First-principles data

We ran LAK on r²SCAN geometries on a Zn atom (with a share of the trapped electrons; neighbours O at 2.01, 2.02, 2.20 and 2.35 Å; nearest metal Zn at 2.38 Å; 4.31 Å from the defect) at interstitial H (charge -1; as a hydroxyl; nearest metals Zn at 2.5 Å, Ga at 2.7 Å, Zn at 2.7 Å, In at 2.8 Å and Zn at 2.8 Å) in amorphous-phase InGaZnO$_4$ (remark: such values missed their lab check; a learned potential made the glass; metals trap two of the electrons, and in HSE06 such forms are almost never as stable as charge +1; includes a lasting rearrangement of the glass) and found that its ⁶⁷Zn quadrupolar coupling constant C_Q is 16.9 MHz and its quadrupolar asymmetry parameter η$_Q$ is 0.25.